[HSE06 ΔSCF on r2SCAN+rVV10 geometries] α-cristobalite SiO2(101) with 4.9 single silanols per nm², Si atom (in SiH2; bonded to 2 H, and to O and Si of the surface) of reacted SiH2 (turned into H3OSi (with OH from the slab, on Si)), coverage 0.61 per nm² (remark: not checked against measurements; other products may be lower): Si 2p3/2 XPS peak shift in binding energy, referenced to Si with 2 bonded H neighbours in SiH2 vapour = -1.46 eV
[r2SCAN ΔSCF on r2SCAN+rVV10 geometries] hydroxyl-covered monoclinic HfO2(-111) with OH densities of 2.3 nm⁻² (terminal) and 2.3 nm⁻² (bridging), Si atom (bonded to C and 3 Cl, and to O of the surface) of intact adsorbed Si(nPr)Cl3, adsorbed at an areal density of 0.76/nm² (remark: not checked against measurements; at best metastable, as a reacted form is lower): core-level Si 2p3/2 binding-energy shift (relative to Si bonded to C and 3 Cl in gaseous Si(nPr)Cl3) = -0.91 eV, initial-state part of the Si 2p3/2 shift (relative to Si bonded to C and 3 Cl in gaseous Si(nPr)Cl3) = 0.23 eV, final-state (screening) part of the Si 2p3/2 shift (relative to Si bonded to C and 3 Cl in gaseous Si(nPr)Cl3) = -1.14 eV